Task: estimate the DFT-HSE06 result for BaHgPH (P4/nmm) (remark: doubtful: the gap is so narrow that the bands may be inverted).
Answer: hole mass (harmonic mean over directions) 0.449 m_e

Q: What does HLE16 give for FrLuSe$_2$ (francium lutetium selenide) (P6$_3$/mmc)?
A: The hole mass (harmonic mean over directions) is 0.776 m_e.

Q: What does DFT-PBEsol give for Ba$_2$Sr$_2$Ti$_2$Se$_7$S (P1)?
A: The hole mass (harmonic mean over directions) is 0.909 m_e, the shear modulus (Hill average) is 12.91 GPa, the Young's modulus (Hill average) is 34.16 GPa, the highest zone-centre vibration of the computed cell is 441.6 cm⁻¹, the energy of mixing from BaSrTiS4 and BaSrTiSe4 in the P21/m structure is -1.802 meV/atom and the Poisson's ratio (Hill average) is 0.323.

Q: What does DFT (LDA) give for KZrF$_5$ (potassium zirconium fluoride) (Immm) (remark: doubtful)?
A: The hole mass (harmonic mean over directions) is 8.751 m_e.

Q: What does DFT-PBEsol give for SrCuH$_3$ (strontium copper hydride) (Cmc2$_1$)?
A: The hole mass (harmonic mean over directions) is 0.405 m_e, the shear modulus (Hill average) is 23.16 GPa, the Young's modulus (Hill average) is 59.65 GPa, the Poisson's ratio (Hill average) is 0.288 and the longitudinal speed of sound in a polycrystal is 4.248 km/s.

Q: What does DFT-r2SCAN give for Na2ScPS4 (P2/m)?
A: The hole mass (harmonic mean over directions) is 0.406 m_e.

Q: What does LAK give for Al2 Ga1 In1 P2 Sb2 (Pm, #6)?
A: The hole mass (harmonic mean over directions) is 0.234 m_e.

Q: What does DFT (LDA) give for RbBaCO$_3$F (P$\bar{6}$m2) (remark: doubtful)?
A: The hole mass (harmonic mean over directions) is 7.074 m_e.

Q: What does rSCAN give for KSrBi (F-43m) (remark: doubtful)?
A: The hole mass (harmonic mean over directions) is 2.803 m_e.

Q: What does v2-sregTM give for GaAl$_2$B$_2$N$_5$ (R3m)?
A: The hole mass (harmonic mean over directions) is 0.778 m_e.

Task: estimate the BEEF-vdW result for Li2Ba2ZrSe5 (C2/m).
Answer: hole mass (harmonic mean over directions) 0.550 m_e

Q: What does WC give for Au1 N1 Sr2 (R3m, #160) (remark: doubtful)?
A: The hole mass (harmonic mean over directions) is 2.712 m_e.